1. O8ScTa2Y (P2), under uniaxial strain of -0.8% in the [010] direction: GGA-PBEsol (remark: doubtful) mean electron mass 1.79 electron masses
2. Hf2N4WZr (P-3m1), cell parameters taken from ZrWMo2N4: GGA-PBEsol density of states within about 0.2 eV of the Fermi level 0.402 states/eV per atom